First-principles data

monoclinic zirconia, As on the O site, on the O site with 3 Zr neighbours at a mean 2.09 Å, net spin 0 μB at charge +7 and 1 μB at charge +6 / HISS (remark: it has rearranged away from the named sites; one charge is never the lowest (negative U); an unsure charge correction; this method missed its lab check) / transition level above valence band (+7/+6): 3.08 eV / transition level below conduction band (+7/+6): 3.06 eV
CuAu-I ordered InGaAs2, Au on the Ga site, net spin 0 μB at charge 0 and 1 μB at charge -1 / DD-r2SCAN (remark: the spin is unsure) / transition level above valence band (0/-1): 0.33 eV / transition level below conduction band (0/-1): 0.32 eV
rhombohedral lanthanum aluminate (R-3c), Fe on the Al site / r2SCAN with HSE06 band edges (remark: less sure for a partly filled d or f shell; r2SCAN misplaces the host's 4f levels; a charge may not be stable; the host's gap may be too narrow; this method missed its lab check) / transition level above valence band (+2/+1): 1.42 eV / transition level below conduction band (+2/+1): 3.90 eV / transition level above valence band (+1/0): 1.64 eV / transition level below conduction band (+1/0): 3.68 eV
zinc-blende SiGe (F-43m), pair made of the Si vacancy and Sb on the Si site, an ordered alloy, net spin 1 μB at charge 0 and 2 μB at charge -1 / DFT (r2SCAN) (remark: the same atoms are lower as another defect; the spin is unsure; this method missed its lab check) / transition level above valence band (0/-1): 0.31 eV / transition level below conduction band (0/-1): 0.46 eV
Ga7AlAs8 (F-43m), Sr on the Ga site, an ordered alloy, on the 24g site with 4 As neighbours at a mean 2.46 Å / DD-RSH-CAM (remark: spin-orbit coupling matters here, and is left out; may be too deep; this method missed its lab check) / transition level above valence band (0/-1): 0.50 eV / transition level below conduction band (0/-1): 1.21 eV
alpha-quartz germanium dioxide (P3121), pair made of N on the O site and Al on the Ge site, in its lowest form at each charge / hybrid DFT (HSE06) (remark: its two charges lie on unlike sites or axes; not checked against measurements) / transition level above valence band (+1/0): 2.16 eV
Ge4Se3S (P-1), Au on the Ge site, an ordered alloy, on the 2i site with 1 S + 2 Se neighbours at a mean 2.53 Å / hybrid DFT (HSE06) (remark: spin-orbit coupling matters here, and is left out; may be too deep; less sure for a partly filled d or f shell; a charge may not be stable) / transition level above valence band (-1/-3): 1.24 eV / transition level below conduction band (-1/-3): 0.22 eV
silicon carbodiimide nitride (Aea2), Mn interstitial defect / DD-RSH-CAM (remark: a lower state may be missing; less sure for a partly filled d or f shell; the carriers may be the host's own; a charge may not be stable; this method missed its lab check) / transition level above valence band (-2/-3): 6.65 eV / transition level below conduction band (-2/-3): 0.80 eV
alpha-TeO2 (P41212), S on O's site / r2SCAN with HSE06 band edges (remark: the host's gap may be too narrow) / transition level above valence band (+4/0): 1.43 eV / transition level below conduction band (+4/0): 2.73 eV
sphalerite zinc telluride, Sc on the Zn site / r2SCAN+rVV10 with HSE06 band edges + a polaron self-interaction correction (remark: spin-orbit coupling matters here, and is left out; less sure for a partly filled d or f shell; a charge may not be stable; this method missed its lab check) / transition level above valence band (+1/0): 1.68 eV / transition level below conduction band (+1/0): 0.64 eV
β-gallium oxide (C2/m), pair made of interstitial O and a H interstitial defect, net spin 1 μB at charge 0 and 0 μB at charge -1, in a metastable form at charge 0 / DFT (r2SCAN) (remark: one charge is never the lowest (negative U); this method missed its lab check) / transition level above valence band (0/-1): 0.99 eV / transition level below conduction band (0/-1): 2.03 eV
added Co atom in a-ZnSnO3, mean over cells' lowest sites / r2SCAN+rVV10 on r2SCAN geometries (remark: not checked against measurements; a learned potential made the glass; charge or spin leaves the guest in some cells) / transition level above valence band (+3/+2): 0.54 eV
GaAl7N8 (Cm), Re on the Ga site, an ordered alloy / DD-RSH-CAM (remark: spin-orbit coupling matters here, and is left out; less sure for a partly filled d or f shell; a charge may not be stable) / transition level above valence band (-1/-2): 5.91 eV / transition level below conduction band (-1/-2): 0.07 eV
BiSbTe3 (P2/m), Cu on the Bi site, an ordered alloy / HSE06 + a hydrogenic model with r2SCAN's band mass (remark: an unsure finite-size correction; spin-orbit coupling matters here, and is left out; less sure for a partly filled d or f shell; this method missed its lab check) / transition level above valence band (0/-1): 0.00 eV / transition level below conduction band (0/-1): 0.63 eV / transition level above valence band (-1/-2): 0.00 eV / transition level below conduction band (-1/-2): 0.63 eV
Re on Mo's site beside O on Se's site in free-standing monolayer 2H-MoSe2 / hybrid DFT (HSE06) (remark: such values missed their lab check) / transition level above valence band (+1/0): 1.13 eV / transition level below conduction band (+1/0): 0.85 eV / transition level relative to the vacuum level (+1/0): -4.59 eV / transition level above valence band (0/-1): 2.04 eV / transition level below conduction band (0/-1): -0.06 eV / transition level relative to the vacuum level (0/-1): -3.68 eV
hexagonal La2O3 (P-3m1), Co on La's site, net spin 4 μB at charge 0 and 3 μB at charge -1 / DD-r2SCAN / transition level above valence band (0/-1): 2.55 eV / transition level below conduction band (0/-1): 3.49 eV